Crystal & Symmetry & Case & Method & Remark & Result & experimental value \\
\hline
ordered Mg$_{0.25}$Cd$_{0.25}$Zn$_{0.5}$Te & Cm, #8 & - & SevenNet-0+D3(BJ) (machine-learned potential) & - & shear modulus (VRH average) 12.31 GPa; Young's modulus (Voigt–Reuss–Hill average) 33.79 GPa; highest Γ-point phonon frequency of the simulation cell 264.3 cm^-1; polycrystalline Poisson's ratio ν (Hill average) 0.372; longitudinal sound velocity v$_{l}$ (polycrystalline) 3.399 km/s; shear sound speed (polycrystalline) 1.534 km/s & - \\
Ca$_{4}$PoTe$_{3}$ & Pm$\bar{3}$m, #221 & - & DFT (PBEsol) & - & volume 31.8 Å^3/atom & - \\
CdPb$_{3}$STe$_{3}$ & R3m, #160 & - & hybrid DFT (HSE06) & - & calculated band-gap energy 0.93 eV & - \\
Ag$_{2}$MgGeSe$_{4}$ & I$\bar{4}$, #82 & +1.6% uniaxial strain along [100] & DFT-LDA & - & elastic strain energy 0.522 meV/atom; uniaxial stress (+ tensile, − compressive) 0.444 GPa & - \\
Al$_{3}$BN$_{2}$P$_{2}$ & Pm, #6 & - & PET-OMat-S (machine-learned potential) & - & heat of formation -0.70 eV/atom & - \\
Pb$_{4}$Mg$_{3}$S$_{7}$ & R$\bar{3}$m, #166 & +0.75% uniaxial strain along [0001] & PET-MAD-S 1.6 (machine-learned potential) & without LO-TO splitting & highest-frequency Γ mode without LO–TO splitting 330 cm^-1 & - \\
cubic lanthanum dihydride & - & +3% biaxial strain in the (110) plane, other dimensions held & DFT (PBEsol) & - & electron-phonon coupling parameter 0.202; electron mean free path at 300 K 9.789 nm & - \\
Co4HfNbSi4 & Cmmm & +1.6% uniaxial strain along [100] & DFT (PBEsol) & without LO-TO splitting & highest-frequency Γ mode without LO–TO splitting 547 cm^-1 & - \\
tantalum monosulfide & Cm, #8 & - & HSE12s & - & calculated band-gap energy 0.00 eV & - \\
BAl$_{2}$PAs$_{2}$ & Immm, #71 & - & DFT (PBEsol) & - & Debye temperature from elastic constants 368.5 K & - \\
brookite TiO2 & Pbca & +1.6% uniaxial strain along [001], other dimensions held & M05-2X & - & calculated direct gap E$_{g}$,dir 7.376 eV & unstrained TiO2 (brookite, Pbca): band gap 3.2 eV (approximate) \\
AlCsTe$_{2}$ & I4/mcm, #140 & - & DFT (PBEsol) & - & hole eff. mass (directional harmonic avg.) 0.509 mₑ & - \\
FeRhPt4 & Amm2 & - & DFT-LDA & - & DOS near E$_{F}$ (about ±0.2 eV) 1.284 states/eV per atom; spin polarization near E$_{F}$ 18.85 %; max. atomic spin moment m$_{s}$ 3.008 μ_B & - \\
RhNb$_{3}$ & Fm$\bar{3}$m, #225 & - & HSEsol & - & DOS near E$_{F}$ (about ±0.2 eV) 0.442 states/eV per atom & - \\
zirconium monogermanide & Cmcm, #63 & +1.5% biaxial strain in the (001) plane & SCAN & - & volume 18.9 Å^3/atom & - \\
Pd$_{2}$TiSb & P4/mmm, #123 & - & DFT (PBEsol) & - & elastic modulus C$_{13}$ 120.6 GPa; elastic modulus C$_{33}$ 263.1 GPa; elastic modulus C$_{44}$ 46.18 GPa; intraband plasma frequency ω$_{p}$ (isotropic average) 3.493 eV; bare in-plane plasma frequency ω$_{p}$,ab 3.173 eV; ω$_{p}$ ∥ c 4.058 eV & - \\
SnTeS4 & P2/m & - & DD-RSH-CAM & - & calculated direct gap E$_{g}$,dir 1.766 eV & - \\
V5Ir & Cmmm & - & hybrid DFT (HSE06) & - & volume 13.0 Å^3/atom & - \\
Ca2O2Cl3 & C2/m & - & DFT (r2SCAN) & - & cell length a 12.40 Å; unit-cell parameter b 4.040 Å; c-axis lattice parameter 6.165 Å; ρ$_{calc}$ 2.376 g cm⁻³; average nearest-neighbor distance 2.239 Å; lattice parameter β (conventional cell) 98.51 deg & - \\
Sc$_{2}$Mg$_{2}$S$_{2}$Se$_{3}$ & P$\bar{3}$m1, #164 & - & MGGAC & - & m$_{e}$* 4.20 mₑ & - \\
digallium pentatelluride & C2/m, #12 & - & DFT-LDA & - & heat of formation -0.20 eV/atom & - \\
ScZn2 & P6/mmm & - & DFT-LDA & doubtful: it includes the strain energy of another functional's geometry & heat of formation -0.38 eV/atom & - \\
Al5P3As2 & I-4m2 & - & DFT-LDA & - & volume 21.1 Å^3/atom & - \\
YHBr$_{2}$ & P6$_{3}$/mmc, #194 & -1.2% biaxial strain in the (0001) plane & rVV10 & without LO-TO splitting & highest-frequency Γ mode without LO–TO splitting 1144 cm^-1 & - \\